[DFT-HSE06] rhombohedral Al₆Ge₅ (R3̄c, rhombohedral), cobalt dopant on an aluminum site, 1 out of 24: substitution energy = 2.02 eV
[DFT-PBEsol] α-PbO2-type SnO₂, calcium dopant on a tin site, 1 out of 8: substitution energy = 1.64 eV
[r2SCAN+SOC] mitrofanovite Pt₃Te₄, silver dopant on a platinum site (next to 3 Pt and 3 Te), 1 out of 12 (remark: doubtful: it includes the strain energy of another functional's geometry): substitution energy = 1.19 eV
[DFT-PBEsol] M-type GdTaO₄ (C2/c, monoclinic), niobium dopant on a tantalum site, 1 out of 4: substitution energy = 0.52 eV
[DFT-PBEsol] inverse Heusler Mn2CoGe (F-43m), Fe substituting for Ge, 1 in 8 (remark: doubtful): substitution energy = 0.94 eV
[r2SCAN+rVV10] trigonal SiBi₄Te₇ (P3̄m1, trigonal), tin dopant on a bismuth site (site 1 of 2), 1 out of 16: substitution energy = 0.15 eV
[r2SCAN+rVV10] tetragonal RuAl₂ (I4/mmm, tetragonal), beryllium dopant on an aluminum site, 1 out of 18: substitution energy = 0.88 eV
[rVV10] rhombohedral In₃Te₄ (R3̄m, rhombohedral), antimony dopant on an indium site (site 1 of 2), 1 out of 12: substitution energy = 0.53 eV
[DFT-r2SCAN] tetragonal Mg₄Sc₃Ag (P4/mmm, tetragonal), titanium dopant on a scandium site (14-fold site), 1 out of 12 (remark: doubtful: the cells may be in different spin or electronic states, so their differences needn't come from the stated change): substitution energy = 0.39 eV
[vdW-DF] monoclinic AsSe₂ (C2/m, monoclinic), bismuth dopant on a selenium site (next to 1 Se), 1 out of 24 (remark: doubtful: it includes the strain energy of another functional's geometry): substitution energy = 0.21 eV
[DFT-r2SCAN] Ni5SiAs (P4/mmm), P substituting for As, 1 in 4: substitution energy = -0.89 eV
[DFT (LDA)] orthorhombic Ca₂Al₂O₅ (Ima2, orthorhombic), tantalum dopant on an aluminum site (4-fold site), 1 out of 8 (remark: doubtful: it includes the strain energy of another functional's geometry): substitution energy = 3.98 eV
[DFT-PBEsol] orthorhombic Cu₃AsS₄, iron dopant on an arsenic site, 1 out of 4: substitution energy = -0.60 eV
[DFT-HSE06] orthorhombic Li₇AuN₂ (Cmmm, orthorhombic), carbon dopant on a nitrogen site, 1 out of 12: substitution energy = 3.71 eV
[DFT-r2SCAN] rhombohedral CaBi₂SnO₆ (R3, rhombohedral), titanium dopant on a tin site, 1 out of 4: substitution energy = -4.48 eV
[PET-MAD-S 1.6 (machine-learned potential)] orthorhombic YRhAuAg (Pmmm, orthorhombic), mercury dopant on a gold site, 1 out of 8: substitution energy = 0.65 eV
[DFT-HSE06] rhombohedral SrNiAl₂ (R3̄m, rhombohedral), gallium dopant on an aluminum site, 1 out of 16: substitution energy = -0.16 eV
[DFT-r2SCAN] C15 LuRh₂ (Fd3̄m, cubic), platinum dopant on a rhodium site, 1 out of 16: substitution energy = -0.61 eV
[DFT (LDA)] cubic K₂NaIrH₆ (Fm3̄m, cubic), cadmium dopant on an iridium site, 1 out of 4 (remark: doubtful: it includes the strain energy of another functional's geometry): substitution energy = 4.20 eV
[PET-OMat-S (machine-learned potential)] monoclinic Hg₅SSeTe₃ (Cm, monoclinic), arsenic dopant on a tellurium site (site 3 of 3), 1 out of 9: substitution energy = 0.82 eV
[DFT-HSE06] tetragonal Ba₄BiSe₂ (I4₁/amd, tetragonal), yttrium dopant on a barium site, 1 out of 16: substitution energy = 1.15 eV
[PET-OMat-S (machine-learned potential)] hexagonal PdAu₃ (P6₃/mmc, hexagonal), lithium dopant on a palladium site, 1 out of 6: substitution energy = -1.15 eV
[MACE-MPA-0 (machine-learned potential)] hexagonal Y₃InO (P6₃/mmc, hexagonal), selenium dopant on an oxygen site, 1 out of 6: substitution energy = 4.37 eV
[PET-OMat-S (machine-learned potential)] Y4RhAl (F-43m), Au substituting for Rh, 1 in 4: substitution energy = 0.24 eV
[mBEEF] cubic CaPt₄Ag (F4̄3m, cubic), indium dopant on a silver site, 1 out of 8 (remark: doubtful: it includes the strain energy of another functional's geometry): substitution energy = -0.77 eV
[DFT-HSE06] Ti5In6 (C2/m), V substituting for Ti (site 2 of 3), 1 in 15: substitution energy = -1.25 eV
[SG4] hexagonal TiS (P6̄m2, hexagonal), gold dopant on a titanium site, 1 out of 18 (remark: doubtful: it includes the strain energy of another functional's geometry): substitution energy = 4.68 eV
[DFT-HSE06] BaPdN (P42/mmc), Cl substituting for N, 1 in 8 (remark: doubtful: it includes the strain energy of another functional's geometry): substitution energy = -1.83 eV
[DFT-r2SCAN] wurtzite-derived Mg₂PN₃, selenium dopant on a phosphorus site, 1 out of 6: substitution energy = 6.97 eV
[DFT-r2SCAN] Li2CoSnS4 (Pc), Na substituting for Li (site 2 of 2), 1 in 8: substitution energy = 0.40 eV
[WC] MgCd3Se2Te2 (P3m1), S substituting for Se (site 1 of 4), 1 in 12 (remark: doubtful: it includes the strain energy of another functional's geometry): substitution energy = -0.11 eV
[rev-vdW-DF2] monoclinic AlB₂N₃ (Pm, monoclinic), sulfur dopant on a nitrogen site (site 4 of 6), 1 out of 36 (remark: doubtful: it includes the strain energy of another functional's geometry): substitution energy = 4.29 eV